DFT-PBEsol run on Cu2ZrSeS2 [Cm, monoclinic] finished: volume = 19 Å³/atom
PET-MAD-S 1.6 (machine-learned potential) run on BaPdBi2 [Cmcm] finished: volume = 31 Å³/atom
DFT-r2SCAN run on BeZn3Te4 [P-4m2, tetragonal], +1.2% biaxial strain in the (100) plane finished: volume = 27 Å³/atom
DFT-r2SCAN run on TiNbSiC [P-3m1, trigonal] finished: volume = 13 Å³/atom